Simulation summary

crystal  symmetry  case  functional  remark  result
amorphous In-Ga-Zn oxide (In:Ga:Zn = 2:1:1)  -  O atom (neighbours In at 2.06 Å (which has 5 O), In at 2.13 Å (6 O), In at 2.15 Å (5 O); 2.97 Å from the defect) at an O vacancy (charge +2; the missing O was bonded to 1 In and 2 Ga; nearest metals In at 2.1 Å, Ga at 2.6 Å, Ga at 2.7 Å, Zn at 3.2 Å and In at 3.3 Å)  r²SCAN with half a core hole  such values missed their lab check; a learned potential made the glass  shift of the onset of the O K-edge absorption (relative to the same atom without the defect) -0.38 eV; shift of the centroid of the O K-edge absorption (relative to the same atom without the defect) -0.11 eV
bixbyite In2O3  Ia-3  interstitial Au, in the lowest form on its migration path  HSE06  not checked against measurements  lowest principal value of the elastic dipole (positive if it expands the crystal) (charge +3, Fermi level at the valence band top) 16.4 eV; middle principal value of the elastic dipole (positive if it expands the crystal) (charge +3, Fermi level at the valence band top) 22.7 eV; highest principal value of the elastic dipole (positive if it expands the crystal) (charge +3, Fermi level at the valence band top) 25.3 eV
gas-phase reaction MoOBr4 + SiH4 → Mo(O)HBr3 + SiH3Br  -  -  ωB97M(2)//PBE0-D3(BJ)  not checked against measurements  reaction enthalpy at 298 K -24.3 kJ/mol
free-standing (111) slab of nonpolar orthorhombic (Pbcn) HfO2 with 5 cation layers  -  indexed on a 4.9 × 5.7 × 5.2 Å cell, at +1.5% biaxial strain, bare  r²SCAN+rVV10  this method missed its lab check  change from the bulk in the spacing between cation layers 1 and 2 (counted from the surface, mean of both faces) -0.1 %; change from the bulk in the spacing between cation layers 2 and 3 (counted from the surface, mean of both faces) 0.2 %
pristine Ru(0001) surface  -  reaction BCl3 → BCl2* + Cl* (dissociative adsorption), 1.01 nm² cell  RPBE//r²SCAN+rVV10  r2SCAN+rVV10 missed its lab check on barriers  activation barrier (from the adsorbed state) 0.04 eV; transition-state energy (relative to the separated reactants) -0.19 eV; reverse barrier 0.82 eV
a-InGaZnO4 at a low density of 5.24 g/cm³  -  Zn atom (bonded to 4 O; 3.76 Å from the defect) at interstitial H (charge +1; as a hydroxyl; nearest metals Ga at 2.3 Å, Zn at 2.6 Å, Zn at 2.8 Å, Ga at 3.3 Å and In at 3.5 Å)  HSE06 on r²SCAN geometries  such values missed their lab check; a learned potential made the glass  quadrupole coupling C_Q of ⁶⁷Zn -21.4 MHz
alpha-GaN  -  gallium antisite on the nitrogen site, net spin 2 μB at charge +2 and 3 μB at charge +1  DD-r²SCAN  such values missed their lab check  relaxation energy (charge +2, from the geometry of charge +1) 0.61 eV; Huang Rhys factor (charge +2, from the geometry of charge +1) 22; effective phonon energy (charge +2, along the +2/+1 configuration coordinate) 22 meV; relaxation energy (charge +1, from the geometry of charge +2) 0.82 eV; Huang Rhys factor (charge +1, from the geometry of charge +2) 24; effective phonon energy (charge +1, along the +2/+1 configuration coordinate) 30 meV
alpha-quartz SiO2  -  oxygen-site sulfur neighboring a vacant oxygen site, net spin 1 μB at charge -1 and 0 μB at charge -2, in a metastable form at charge -2  HSE06  the same atoms are lower as another defect; one charge would lose its carrier to a band; such barriers missed their lab check, and real ones can be far lower  classical capture barrier from the configuration-coordinate curves (electron capture at charge -1) 0.61 eV; Marcus capture barrier (electron capture at charge -1) 0.47 eV